First-principles data

According to r2SCAN+U, AgPuCl6 (silver plutonium chloride) in R-3 has a DOS-weighted average of E − E_VBM over occupied Cl 3p states of -2.04 eV.
According to DFT-r2SCAN, Ti3Si4 (titanium silicide) in Cmcm has an average volume of titanium atoms by Bader partitioning of 10.4 Å^3 and an average volume of silicon atoms by Bader partitioning of 17.8 Å^3.
At the DFT-r2SCAN level, CaCl4F4Pb3 in P4mm shows a calculated direct band gap of 4.25 eV and a calculated band-gap energy (incl. SOC) of 3.78 eV.
According to r2SCAN+U+rVV10, Cs2InTiCl6 (cesium indium titanium chloride) in Immm has a mean Bader effective charge Q_B of Cs of 0.89 e, a mean Bader effective charge Q_B of In of 0.85 e, a mean Bader effective charge Q_B of Ti of 1.90 e and a mean Bader effective charge Q_B of Cl of -0.76 e.
At the r2SCAN+rVV10 level, BrCdI in P3m1 shows an electron effective mass of 0.28 m0.
At the DFT-r2SCAN level, YbC6 in P63/mmc shows an interband contribution to ε_2 at 3 eV of 2.2 and an interband contribution to ε_2 at 5 eV of 2.4.
At the DFT-r2SCAN level, LaIr2Ge (lanthanum iridium germanide) in I41/amd shows an interband contribution to ε_2 at 3 eV of 15 and an interband contribution to ε_2 at 5 eV of 9.5.
According to DFT-r2SCAN, CaLa2Au8 intermetallic in C2/m has an EFG tensor eigenvalue V_zz for Ca of 1.97 ×10²¹ V/m², a Ca-site field-gradient asymmetry parameter of 0.74, an unsigned quadrupole coupling constant (QCC) of Ca of 1.94 MHz, a highest ν_NQR(Ca) of 0.393 MHz, an EFG tensor eigenvalue V_zz for La of 7.56 ×10²¹ V/m² and a La-site field-gradient asymmetry parameter of 0.33.
According to r2SCAN+rVV10 shifted to the HSE06 gap, Se4SiSmTl in P21/m (remark: 4f levels left out) has a calculated blueshift of the absorption onset from the bandgap of 0.52 eV, an energy at which direct absorption first reaches 10 per micrometre of 3.59 eV, an absorption coefficient at 589 nm from direct transitions of 0.00 per μm and a theoretical maximum power conversion efficiency of a 0.5 μm thick solar cell from direct absorption of 4.7 %.
At the DFT-HSE06 level, MnFe3Sn2(PO4)6 in R3 shows a calculated energy gap of 1.2 eV.
At the DFT-r2SCAN level, Au2CNNb4 in P-3m1 shows a nearest-neighbour Nb–N distance of 2.15 Å, a nearest-neighbour Nb–C distance of 2.18 Å and a nearest-neighbour Nb–Au distance of 2.89 Å.
According to DFT-r2SCAN, Nb2Ru3Pd3 intermetallic in Pmmm has a 11 component of the elastic stiffness tensor in Voigt notation of 377 GPa, a 12 component of the elastic stiffness tensor in Voigt notation of 175 GPa, a 13 component of the elastic stiffness tensor in Voigt notation of 205 GPa, a 22 component of the elastic stiffness tensor in Voigt notation of 380 GPa, a 23 component of the elastic stiffness tensor in Voigt notation of 201 GPa and a 33 component of the elastic stiffness tensor in Voigt notation of 361 GPa.
At the DFT-r2SCAN level, BiRuF6 (bismuth ruthenium fluoride) in R-3 shows an E_form of -2.2 eV per atom.
At the DFT-r2SCAN level, CmSb3O9 in Cmcm shows a V/N of 13 Å^3/atom.
According to DFT-r2SCAN, Ca3CoN3 (calcium cobalt nitride) in P63/m has a V/N of 16 Å^3/atom.
At the r2SCAN+rVV10 level, Cs2CmCl8 in C2/m shows an E_form of -1.8 eV per atom.